Calculated properties

rhombohedral AlCuF₆ in #148, gap: HSE06, wavelength: 589, thickness: 500 by r²SCAN+rVV10 => calculated Kane energy E_P of the lowest direct interband transition 0.00 eV
triclinic Ag₂Rb₄H₃I₄F₅ in #1 by r²SCAN+rVV10 => theoretical density 4.26 g/cm³, energy relative to competing phases 22 meV per atom, cohesive energy E_c 3.21 eV per atom
CaSc7In8Te16 in C2/m by r²SCAN => theoretical density 5.56 g/cm³, energy relative to competing phases 34 meV per atom, cohesive energy E_c 3.69 eV per atom, N(E_F) 0.07 per eV per atom
trigonal Rh₆TlNa₁₁F₃₆ in #143 by r²SCAN (remark: the magnetic order is undecided) => max. atomic moment 0.56 Bohr magnetons, saturation magnetisation μ_0M_s 0.03 T, energy by which FM order is favored over the best competing order 0.0 meV per magnetic atom
rhombohedral SiOS₃ in #148 by r²SCAN+rVV10 => ΔH_f -1.05 eV per atom
trigonal Cd₃AgCa₂As₄ in #164 by r²SCAN => cell volume per atom 23.7 A^3/atom
rhombohedral LaTlTe₂ in #166 by r²SCAN+rVV10 => theoretical density 6.63 g/cm³, energy relative to competing phases -5 meV per atom, cohesive energy E_c 4.20 eV per atom
Ba2BiAlS5 in Pnma by HSE06 => calculated E_g^dir 3.41 eV, calculated band gap in the presence of spin-orbit coupling 2.92 eV
monoclinic CdSe₂O₅ in #15, As_Se by r²SCAN+rVV10, against HSE06's band edges => donor transition level below the conduction band minimum 2.82 eV, acceptor level position above E_v 1.90 eV, ionisation energy of the defect's deepest level with respect to the closer band edge 1.90 eV
rhombohedral ZnHgSeS in #160, Hᵢ by the study of a defect (r²SCAN, against HSE06's band edges) => defect formation energy E_f (E_F at midgap, most favorable chemical potentials) 0.86 eV
CuAlO(AsO4) in P21/m by r²SCAN+U+rVV10 => K_0 53 GPa
orthorhombic Th₆Ni₄MgN₁₁ in #71, (110) face by r²SCAN+rVV10 => surface formation energy 1.62 J m⁻²